Calculated properties

Q: What does r²SCAN+rVV10 give for a C atom (bonded to 3 H and Si; one of 3 alike) of intact adsorbed SiMe3Cl on bare alpha-Al₂O₃ (11̄02) (coverage = 0.82/nm2) (remark: at best metastable, as a reacted form is lower)?
A: The bond length C-H is 1.09 Å, the bond length C-Si is 1.86 Å and the height above the adsorbate-free surface's top heavy atom is 2.7 Å.

Task: estimate the LDA + Kubo-Greenwood on PBEsol geometries result for Ru₆₅Nb₃₅ in the amorphous state (rapidly cooled from the melt, vibrations excluded) (remark: the same calculation in r2SCAN missed its lab check on glasses; a learned potential made the glass).
Answer: residual resistivity 113 μΩ cm

Task: estimate the r²SCAN-D4//rev-vdW-DF2 result for the sublimation 1/3 Na3(C7H18NSi)3(s) → NaC7H18NSi(g) (C7H18NSi has SMILES CC(C)(C)[N-][Si](C)(C)C) (type: molecular crystal, space group: P1̄, Z (primitive): 2, model: ordered (actual crystal disordered)) (remark: the same calculation in rev-vdW-DF2 missed its lab check on differences between like compounds).
Answer: static sublimation energy (no vibrations) 159.0 kJ/mol and sublimation enthalpy at 298 K (estimated as the static energy minus 2RT) 154.0 kJ/mol

Q: What does optB88-vdW//rev-vdW-DF2 give for atomic Cl adsorbed on Si-terminated NiSi2(111) precovered with 7.8 CO per nm² (1.15 nm² cell) (remark: the same calculation in rev-vdW-DF2 missed its lab check on clean surfaces; the layer rearranges into a lower form than its reference; an adsorbed state may be short-lived; the layer has a lower arrangement that the search missed; the layer is metastable)?
A: The adsorption energy (negative if bound) is -3.47 eV.

Q: What does r²SCAN+rVV10 with HSE06 band edges give for phosphorus replacing magnesium (P_Mg) in Mg₃CdTe₄ in P4̄3m, no. 215 (ordered compound, μ_i set to the pure elements) (remark: not checked against measurements)?
A: The formation energy with Fermi level in mid gap is 4.12 eV and the most stable charge with Fermi level in mid gap is 1 e.

Q: What does r2SCAN give for N on O's site with added H near the interface of amorphous Al2O3 on ZnO(11-20) (ZnO side of interface 1, d = 2.3 Å) (remark: one site in one model; this method missed its lab check)?
A: The N-H bond length (charge state 0) is 1.013 Å, the harmonic N-H stretch wavenumber (charge state 0) is 3514 cm-1, the anharmonic N-H stretch wavenumber (charge state 0) is 3365 cm-1, the harmonic N-D stretch wavenumber (charge state 0) is 2567 cm-1 and the anharmonic N-D stretch wavenumber (charge state 0) is 2487 cm-1.

Task: estimate the PBEsol + harmonic transition-state theory on rescaled r²SCAN geometries and vibrations result for an additional F atom in a-Ta₄N (averaged over cells, tunneling neglected) (remark: not checked against measurements; a most stable site has a host atom moved to another place, and a lower one may have been missed; for H in metallic glasses such barriers are mostly above the measured ones; a learned potential made the glass; may be off by several orders of magnitude).
Answer: log10 of the diffusivity in m²/s (25 °C) -41.6, log10 of the diffusivity in m²/s (100 °C) -34.6 and log10 of the diffusivity in m²/s (400 °C) -22.3

Q: What does r2SCAN give for a Ga atom (bonded to 4 O; 3.78 Å from the defect) at interstitial H (charge -1; as H on metal; nearest metals Zn at 1.6 Å, Ga at 1.7 Å, Zn at 3.0 Å, Ga at 3.2 Å and In at 3.3 Å) in a-InGaZnO₄ (cooling rate 3 K/ps) (remark: such values missed their lab check; a learned potential made the glass; usually not the lowest form at this charge)?
A: The quadrupole coupling C_Q of ⁷¹Ga is -12.8 MHz and the field-gradient asymmetry η is 0.68.

Q: What does r2SCAN give for CoSi₂ in Fm3̄m, no. 225 (fluorite structure, (111)[11̄0] shear, other stress components relaxed) (remark: past the first instability in r2SCAN)?
A: The strain energy (at 14% shear strain) is 43.7 meV/atom, the strain energy (at 17.5% shear strain) is 66.1 meV/atom, the strain energy (at 21% shear strain) is 94.0 meV/atom, the strain energy (at 24.5% shear strain) is 129.1 meV/atom, the strain energy (at 28% shear strain) is 172.4 meV/atom and the strain energy (at 31.5% shear strain) is 224.6 meV/atom.

Task: estimate the r²SCAN+rVV10//rev-vdW-DF2 result for the elementary step CH₃CH₂CH₂C* → CH₃CH₂CHC* + H* at the Al/Ru-terminated (110) surface of RuAl (remark: not checked against measurements; the slab's lower magnetic state isn't used).
Answer: reaction energy (each species adsorbed separately) -0.04 eV

Q: What does r²SCAN ΔSCF on r²SCAN+rVV10 geometries give for a Cl atom (bonded to Mo, and to Ga of the surface; one of 2 alike) of intact adsorbed MoO2Cl2 on bare β-Ga2O3(010) (coverage 0.73 per nm²) (remark: not checked against measurements; the surface is metastable, as it has a lower form; at best metastable, as a reacted form is lower)?
A: The core-level Cl 2p3/2 binding-energy shift (relative to Cl bonded to Mo in gaseous MoO2Cl2) is -1.92 eV, the initial-state part of the Cl 2p3/2 shift (relative to Cl bonded to Mo in gaseous MoO2Cl2) is -0.56 eV and the final-state (screening) part of the Cl 2p3/2 shift (relative to Cl bonded to Mo in gaseous MoO2Cl2) is -1.36 eV.

Q: What does HSE06 give for boron replacing arsenic (B_As) in Al₄Sb₃As in P4̄3m, no. 215 (chemically ordered alloy)?
A: The distance from the B atom to its nearest neighbour, Al (charge 0) is 2.11 Å, the displacement of the B atom from the lattice site (charge 0) is 0.06 Å, the distance from the B atom to its nearest neighbour, Al (charge -1) is 2.11 Å, the displacement of the B atom from the lattice site (charge -1) is 0.00 Å, the distance from the B atom to its nearest neighbour, Al (charge -2) is 2.11 Å and the displacement of the B atom from the lattice site (charge -2) is 0.01 Å.

Task: estimate the HSE06 result for a germanium–magnesium defect pair (Ge_Si–Mg_Si) in beta-Si₃N₄ (charge -1, spin 1/2, about Cs symmetry, nucleus: Mg with 4 N at 1.92 to 2.00 Å, part of the defect, 2.0 Å from the atom with the most spin) (remark: the isotropic part lacks core polarization).
Answer: isotropic ²⁵Mg hyperfine coupling a 2.88 MHz and axial ²⁵Mg hyperfine coupling b (A∥ = a + 2b) -0.18 MHz

Q: What does ωB97M-V/SMD//B3LYP-D4 with no outer waters and a literature proton hydration energy give for the dissociation of [Fe(C₆H₅O₂)(H₂O)₄]⁺ into [Fe(C₆H₄O₂)(H₂O)₄] and H⁺ in aqueous solution (ligand, in any protonation state: catecholate) (remark: this method missed its lab check; the method's mean absolute error on like measurements is 4.1 log units)?
A: The pKa at 25 °C is 7.1 and the standard Gibbs energy of reaction at 25 °C is 40.6 kJ/mol.

Task: estimate the r²SCAN+rVV10 result for orthorhombic Pca21 HfO₂ in which La atoms clustered next to one another take 12.5% of the metal sites and 3.12% of the O atoms are removed to balance the charge (stress-free Hf₂₈La₄O₆₂ supercell, uniform polarization switching through the Pbcm phase, oxygen passing through the cation planes) (remark: the polar phase is strongly distorted).
Answer: mean travel of the anions relative to the cations 0.902 Å and effective charge of an anion over its travel -2.00 e

Task: estimate the r2SCAN result for wurtzite CdS (P63mc) with Ga on 1.39% of the Cd sites (2.8×10²⁰ cm⁻³) (periodic array of neutral dopants, at the undoped r2SCAN+rVV10 lattice) (remark: the same calculation in HSE06 missed its lab check).
Answer: change from spin-orbit coupling in the optical effective mass (undoped host with as many electrons in rigid bands) 0.0 %

Q: What does r2SCAN give for yttrium diffusing by the vacancy mechanism in NbAl₃ in I4/mmm, no. 139 (substitutional on the Al site, paired with V_Al) (remark: this method missed its lab check)?
A: The activation energy of diffusion at a fixed vacancy concentration is 1.48 eV.

Q: What does r²SCAN molecular dynamics give for the recoil ejection of H2O from the surface of amorphous HfO2 with 6.7 OH per nm², then modified (added HF: 6.7 per nm²) (kick along the outward normal to the group H2O as a whole, which has no covalent bonds to the surface and whose H is outermost, 1.19 nm² cell at 0 K, one trajectory after a recoil of 1.017 eV) (remark: may be off, as the trajectory didn't conserve energy well; a learned potential made the glass)?
A: The largest displacement in the slab (as the H2O comes clear) is 0.62 Å.

Task: estimate the DD-PBE0 on HSE06 geometries result for an aluminum–fluorine defect pair (Al_Ti–F_O) in anatase TiO₂ in I4₁/amd, no. 141 (charge +1, spin 1/2, about C1 symmetry, nucleus: O with 3 Ti at 1.91 to 2.00 Å, 2.71 Å from the atom with the most spin) (remark: a lower, rearranged state exists).
Answer: isotropic ¹⁷O hyperfine coupling a -8.48 MHz, axial ¹⁷O hyperfine coupling b (A∥ = a + 2b) -8.03 MHz, quadrupole coupling eQVzz/h of ¹⁷O -1.12 MHz and net spin on the atom (in its Voronoi cell) 0.047 electrons

Task: estimate the r2SCAN result for a Zn atom (bonded to 4 O; 3.07 Å from the defect) at interstitial H (charge -1; as a hydroxyl; nearest metals Ga at 2.2 Å, Ga at 2.5 Å, Zn at 2.6 Å, Zn at 2.6 Å and Zn at 2.9 Å) in amorphous Ga-Zn-O with Ga:Zn = 1:5 (remark: such values missed their lab check; a learned potential made the glass; it may ionize in a larger cell; metals trap two of the electrons, and in HSE06 such forms are almost never as stable as charge +1).
Answer: quadrupole coupling C_Q of ⁶⁷Zn 33.3 MHz and field-gradient asymmetry η 0.37

Q: What does LAK on r²SCAN geometries give for an O atom (bonded to 2 In, 1 Ga and 1 Zn; 4.00 Å from the defect) at an O vacancy with one H 2.2 Å away (charge -1; as H on metal; the missing O was bonded to 1 In and 2 Ga; the metals nearest to the vacant site are Ga at 1.0 Å, Ga at 1.8 Å, In at 2.7 Å, In at 3.0 Å and Zn at 3.4 Å) in a-InGaZnO (In:Ga:Zn = 2:1:1) (remark: such values missed their lab check; a learned potential made the glass; metals trap two of the electrons, and in HSE06 such forms are almost never as stable as charge +1)?
A: The quadrupole coupling C_Q of ¹⁷O is -1.10 MHz.

Q: What does BEEF-vdW on rescaled rev-vdW-DF2 geometries give for Pt in place of one Ni atom 1.7 Å below the ferromagnetic Ni(100) surface (remark: the same calculation in rev-vdW-DF2 missed its lab check on pure metals)?
A: The substitution energy (Pt taken from solid Pt, Ni returned to ferromagnetic solid Ni) is -0.10 eV and the segregation energy (from the like site 5.2 Å deep, negative if this site is favored) is 0.03 eV.

Task: estimate the r²SCAN on r²SCAN+rVV10 geometries result for a C atom (in C5H5; bonded to H and 2 C, and to 2 Cu of the surface) of reacted MgCp2 (split into C5H5Mg (on Cu) and C5H5 (on Cu)) on bare Cu(100) (coverage 0.99 per nm²) (remark: other products may be lower).
Answer: Bader charge of C (ground state) -0.22 e, Bader charge of C (with the core hole, counting its charge) -1.26 e and adsorbate's gain of Bader electrons with the core hole (which overstates the charge transfer) 0.66

Q: What does LAK on r²SCAN geometries give for an O atom (bonded to 3 Ga; 3.12 Å from the defect) at interstitial H (charge -1; as a hydroxyl; nearest metals Ga at 2.5 Å, Ga at 2.5 Å, Ga at 2.6 Å, Ga at 2.6 Å and Ga at 3.0 Å) in amorphous In-Ga-O with In:Ga = 1:5 (remark: such values missed their lab check; a learned potential made the glass; metals trap two of the electrons, and in HSE06 such forms are almost never as stable as charge +1)?
A: The quadrupole coupling C_Q of ¹⁷O is 4.77 MHz.